Calculated properties

Mg4La5Al intermetallic (space group P4/mmm, no. 123), (1 1 0) surface, 10.9 Å thin film by HSE06 => D(E) averaged from about 0.2 eV below to about 0.2 eV above E_F 0.723 states/eV per atom
Zn2ZrGe2 (space group Cmcm), (001) surface, 7.6 Å film by r2SCAN+SOC => E_vac − E_F 4.64 eV
O5SeU (space group P2_1/m, no. 11), free-standing 2D crystal, 1L by HSE06+D3(BJ) => electron affinity (EA) 3.99 eV
ClSbSe, substitutional N on the Se site in a sheet, on 1 of 10 sublattice sites by mBEEF (remark: doubtful: it includes the strain energy of another functional's geometry) => ΔE_sub 2.04 eV
RaN2 (radium nitride) (space group C2/c, no. 15), (0 1 0) surface, 6.7 Å thin film by PBEsol => D(E) averaged from about 0.2 eV below to about 0.2 eV above E_F 0.641 states/eV per atom
NiAg2Cu4 (space group I4mm) by r2SCAN+rVV10 => D(E) averaged from about 0.2 eV below to about 0.2 eV above E_F 0.345 states/eV per atom
MnRhCoZn intermetallic (space group F-43m, no. 216), (1 1 0) surface, 4.1 Å thin film by LDA (remark: doubtful: it includes the strain energy of another functional's geometry) => surface formation energy 2.69 J m-2
N2O6Pd, neutral O-site vacancy (site 1 of 3) in a sheet, 36-site supercell by HSE06 => thickness d from the bottommost to the topmost atom 4.421 Å, average outward displacement of the defect's nearest neighbors 0.024 Å, max. displacement of host atoms 0.133 Å
HfCo4Ga3 intermetallic (space group P4/mmm, no. 123) by MS2 => D(E) averaged from about 0.4 eV below to about 0.4 eV above E_F 0.541 states/eV per atom
IrCo6Pt intermetallic (space group Pmmm, no. 47) by PBEsol => D(E) averaged from about 0.4 eV below to about 0.4 eV above E_F 1.259 states/eV per atom, spin polarization ratio near the Fermi energy -35.61 %, maximum spin magnetic moment on a single atom 1.770 μ_B
tin dioxide (space group I4_1/amd, no. 141) by HSE06 => computed E_gap 3.63 eV [experiment: SnO2 (phase not stated): band gap = 3.5 eV (before swift heavy ion irradiation)]
MgPdGa intermetallic (space group P-62m, no. 189), (10-10) surface, 21.3 Å thin film by HSEsol => D(E) averaged from about 0.2 eV below to about 0.2 eV above E_F 0.280 states/eV per atom